Computed values

| Formula | Theory | Result |
|---|---|---|
| Ag(001)/thortveitite-structured Y2Si2O7(111) | r2SCAN+rVV10 with HSE06 band edges | electron barrier 2.53 eV |
| GaS(0001) deposited on CaMg2Sb2(0001) | r2SCAN+rVV10 | work of separation 0.257 J/m²; shortest distance across 3.02 Å; interface dipole -0.0689 eV |